We ran a hydrogen-like model (on r2SCAN's band mass) on interstitial H in CaSnO3 (space group Pnma) (remark: a hydrogen-like estimate) and found that its donor depth below E_c is 0.02 eV and its deepest defect level measured from the nearest band edge is 0.02 eV.